## In3Hg5O4 (Cm)
DFT-PBEsol results
mean distance d$_{avg}$ of the 2 nearest atoms from the Hg site: 2.260 Å